We ran transition-state theory on rev-vdW-DF2//r2SCAN+rVV10 on methoxo(methyl)bis(methylcyclopentadienyl)hafnium adsorbed on Pt (111), bare (at a gas pressure of 10 Pa, in a 1.07 nm² simulation cell) (remark: this method missed its lab check on desorption; its electronic state is in doubt) and found that its log10(equilibrium coverage) of the molecularly adsorbed species at 250 °C, as a fraction of sites and with reactions neglected is -0.1.